crystal & symmetry & functional & remark & result \\
\hline
Ti3Al5 & Pmmm & DFT-r2SCAN & - & perceptual lightness L* 78; CIELAB red-green coordinate a* 0.00; b* 3; CIELAB chroma C* 3 \\
ErTi2Ga4 & I4/mmm & DFT-r2SCAN & 4f moments left out & logarithmic derivative of the magnetic moment with respect to volume 1.25; incompressibility K 104 GPa \\
MgPd5P & P4/mmm & DFT-r2SCAN & - & D(EF) 0.26 per eV per atom \\
ZrAu6Ga & C2/m & DFT-r2SCAN & - & width of the hyperbolic region 0.00 eV; mean imaginary part of the interband dielectric function from 800 to 2500 nm 47 \\